Calculated properties

| compound | case | functional | remark | result |
|---|---|---|---|---|
| CH₃ adsorbate on Ru(10-15) predosed with 0.6 p-cymene per square nanometre | 1.69 nm² cell, cymene: p-cymene | r2SCAN+rVV10//rev-vdW-DF2 | the same calculation in rev-vdW-DF2 missed its lab check on clean surfaces; the search may have missed a lower arrangement of the layer; the clean surface's cell may differ in width | adsorption energy relative to that on the clean surface (positive = destabilized) 0.03 eV |
| adsorbate-free RuO₂(110) | ordered monolayer of the thiol C18H38S (R-SH → RS* + H*, R = octadecyl, H* on a surface anion), molecules packed at 2.55 per nm², 1 to a cell | optB88-vdW on rev-vdW-DF2 geometries | not checked against measurements; r2SCAN+rVV10's magnetism here may be an artefact; without spin, though the layer may be magnetic | reaction energy per molecule relative to the uncoated surface and gas-phase molecules (negative = favorable) -4.39 eV |
| gaseous MnF4 | name: manganese tetrafluoride | G0W0@ωB97X-D3(BJ)//ωB97X-D3(BJ) | not checked against measurements | BE of occupied level 7 (levels counted from the highest, degeneracies grouped) 16.8 eV; BE of occupied level 8 (levels counted from the highest, degeneracies grouped) 17.2 eV; BE of occupied level 9 (levels counted from the highest, degeneracies grouped) 17.7 eV; BE of occupied level 10 (levels counted from the highest, degeneracies grouped) 18.1 eV; BE of occupied level 11 (levels counted from the highest, degeneracies grouped) 18.6 eV; BE of occupied level 12 (levels counted from the highest, degeneracies grouped) 36.8 eV |
| otherwise H-covered 4H-SiC(0001) with bilayer steps | reaction H(g) + SiH2Cl* → SiH2* + HCl(g) (abstraction by a radical) at a surface C atom at a step's edge, a neighbouring C bears H, 2.62 nm² cell | transition-state theory on HSE06-D3(BJ)//r2SCAN+rVV10 | r2SCAN+rVV10 missed its lab check on barriers | lg(r/s⁻¹) per free surface site, gas → TS, 1 Torr, 1100 °C 3.7; lg(r/s⁻¹) per free surface site, gas → TS, 1 Torr, 1350 °C 4.1; lg(r/s⁻¹) per free surface site, gas → TS, 1 Torr, 1600 °C 4.3 |
| (0001)-oriented wurtzite Zn₀.₆₇Mg₀.₃₃O between short-circuited aluminum-terminated RhAl(001) electrodes | 8 cation planes, zigzag-chain ordered alloy of the minority cation, CsCl-type RhAl clamped to the film's in-plane lattice parameter, single-domain film | HSE06 band edges on the r2SCAN+rVV10 line-up | this method missed its lab check; the electrode is strained by up to 5.8%; an interface reacted; a band edge is near the Fermi level in r2SCAN+rVV10, so carriers may spill into the film | n-type Schottky barrier with polarisation pointing away from the interface -0.37 eV; electron injection barrier at the electrode to which the polarization points 0.23 eV; p-type Schottky barrier with polarisation pointing away from the interface 3.81 eV; hole Schottky barrier height with polarization pointing toward the interface 3.21 eV |
| [Cu(HO₂)(H₂O₂)(O₂)(H₂O)] species in an aqueous medium | square planar, triplet, ligand bound by 2 O and 1 OH, protonated at O ×2 and coordinated O; ligand, in any protonation state: peroxide | B3LYP-D4/C-PCM with no outer waters | a ligand is largely a radical, so the oxidation state is only formal | harmonic frequency of the highest-energy normal mode 3784 cm-1 |
| Si vacancy near the interface of nitrided SiO₂ on the polar faces of 4H-SiC | 6.4 Å into the 4H-SiC from interface 2, the C face, (000-1), of 4H-SiC against nitrided SiO2, at a site bonded to 4 C | r²SCAN | one site in one model; the defect moves or rebonds away from this site; the same calculation in HSE06 missed its lab check | effective Hubbard correlation energy U of the defect at charge +1 0.70 eV; effective Hubbard correlation energy U of the defect at charge 0 -0.48 eV; effective Hubbard correlation energy U of the defect at charge -1 0.79 eV |
| BP (space group F-43m) doped with Si to 2.7×10²¹ cm⁻³ (6.25% substitution of P) | periodic neutral impurities, r2SCAN lattice of the undoped host, spin-orbit coupling neglected | TASK on r2SCAN geometries | the same calculation in HSE06 missed its lab check | optical mass m_opt of the pristine host in the rigid-band approximation (RBA) at equivalent hole doping 0.403 m0; bare plasma energy for the same number of holes in the rigid bands of the undoped host 3.03 eV |
| BAs (space group F-43m) doped with Ge to 1.1×10²¹ cm⁻³ (3.12% substitution of As) | periodic neutral impurities, r2SCAN lattice of the undoped host, spin-orbit coupling neglected | LAK on r2SCAN geometries | not checked against measurements | calculated E_C − E_V of the undoped host 1.719 eV |
| amorphous indium gallium zinc oxide with an atomic ratio of In:Ga:Zn = 3:1:1 | O atom (bonded to 2 In, 1 Ga and 1 Zn; 2.62 Å from the defect) at an O vacancy holding two H (charge +2; as one H on metal and a hydroxyl; the missing O was bonded to 1 In and 2 Ga; nearest metals Ga at 1.9 Å, Ga at 2.2 Å, In at 2.8 Å, In at 3.4 Å and In at 3.5 Å) | r²SCAN | not checked against measurements; a learned potential made the glass; without the cell's charged background, about 0.2 eV higher per unit of positive charge; with the core hole its sign may differ | initial-state contribution to the O 1s binding energy shift from the average over O atoms in the defect-free film -0.54 eV; initial-state ΔBE(O 1s) vs. the same atom without the defect -0.16 eV |
| hexagonal GeO₂ | Sᵢ diffusion, path: the lowest for long-range travel, charge +2 | HSE06 | a rival form or path lies close; not checked against measurements | volume of migration, defined as +∂E_m/∂p -7.6 Å^3; rate of change of the diffusion barrier with equibiaxial tensile strain in the (001) plane -2 meV/%; minimum strain derivative of the migration barrier over orientations, uniaxial stress along [100] (tensile strain positive) -27 meV/%; (∂E_m/∂ε)_max over orientations, uniaxial stress along [100], tension positive 23 meV/% |
| amorphous In-Ga mixed oxide with a molar In-to-Ga ratio of 1:5 | Ga atom (bonded to 4 O; 3.16 Å from the defect) at an O vacancy (charge 0; the missing O was bonded to 2 In and 2 Ga; nearest metals Ga at 1.0 Å, Ga at 2.2 Å, In at 2.2 Å, In at 2.8 Å and Ga at 3.2 Å) | LAK on r2SCAN geometries | such values missed their lab check; a learned potential made the glass | nuclear quadrupole coupling constant C_Q of ⁷¹Ga 26.5 MHz |